- ZnCo2Y3 (space group P4/mmm): r²SCAN magnetic moment 0.19 μ_B/atom
- Mo2Ti2N3 (space group I4/mmm): HSEsol atomic volume 10.3 Å³/atom